Q: What does G0W0@r2SCAN, before the exciton give for K1 Lu1 O2 (#166)?
A: The theoretical band gap by G0W0, before the exciton is 6.17 eV.